| Formula | Space group | System | Functional | Remark | Result |
|---|---|---|---|---|---|
| OSeTe | P21/m, monoclinic | - | RS-DDH | - | calculated largest gap near EF 1.796 eV; calculated energy gap between occupied and unoccupied states 1.796 eV |
| Br4F2NbRb2 | C2/m, monoclinic | (110) face, 11.9-Å-thick slab | r²SCAN | doubtful: a missing or small moment may come from starting with too little spin, or none | WF 4.25 eV |
| SrZrPdTe3 | P21/m | (010) surface, 8.2 Å film | BEEF-vdW | - | E_vac − E_CBM 3.99 eV |
| FeBiO4 | I41md | - | r²SCAN | - | lattice parameter along the a axis 6.882 angstrom; unit cell dimension c 6.240 angstrom |
| As2Ga6PSb3 | P1, triclinic | silicon dopant on an antimony site (Si(Sb)) (site 3 of 3), on 1 of 6 sublattice sites | MS1 | - | calculated energy gap between occupied and unoccupied states 0.000 eV |
| HfMo6Ta5 | Immm, orthorhombic | - | PBEsol | - | θD from the mean sound velocity 296.1 K |
| YMnVSi2 | I-4m2 | (100) surface, 3.8 Å film | PBEsol | doubtful | γ_surf 2.10 J/m² |
| BiGaHRb | P3m1, trigonal | tellurium dopant on a bismuth site (Te(Bi)), x_Te = 16.7% | PBEsol | - | calculated energy gap between occupied and unoccupied states 0.000 eV |
| MgB2 | - | (10-11) film, about 11 Å thick, with Au for the outermost Mg | LDA | - | WF 4.94 eV |
| CCrMoSi2Y2 | Cm, monoclinic | (010) face, 3.7-Å-thick slab | r²SCAN | - | D(E) averaged from about 0.2 eV below to about 0.2 eV above EF 0.521 states/eV per atom |
| Hf2MoPtSi2 | Pmc21, orthorhombic | (110) face, 10.1-Å-thick slab | HSE06 | - | WF 4.67 eV |
| ZnGa2O4 | I41/amd | - | HSE06 | - | calculated largest gap near EF 4.354 eV; calculated energy gap between occupied and unoccupied states 4.354 eV |